Simulation summary

At the HSE06+BSE level, tetragonal VLaO4 (I41/amd, tetragonal) (biaxial ε∥ = +1.5%, (001) plane) (remark: doubtful) shows an electron–hole binding energy of the lowest direct excitonic state of 1.137 eV, a lowest dipole-allowed exciton energy of 4.064 eV and a n(589 nm) with excitonic effects of 2.088.
According to HSE06+BSE, VGaO4 (P2/c, monoclinic) has an electron–hole binding energy of the lowest direct excitonic state of 0.334 eV and a lowest dipole-allowed exciton energy of 2.481 eV.
According to G0W0+BSE, Kr (Im-3m, cubic) has an electron–hole binding energy of the lowest direct excitonic state of 2.054 eV, a lowest dipole-allowed exciton energy of 9.749 eV, an absorption edge at α = 10 μm⁻¹ of 9.502 eV, a reflectance at 589 nm of 2.443 %, a 589 nm refractive index of 1.371 and a 193 nm refractive index of 1.467. In experiments on Kr (solid, Fm-3m), the exciton binding energy is 1.5 eV (Frenkel exciton, gap minus lowest exciton energy) and the refractive index is 1.367 (at 589 nm, 67 K).
At the HSE06+BSE level, NbAg3S3Se (R3m, rhombohedral) shows an electron–hole binding energy of the lowest direct excitonic state of 0.775 eV.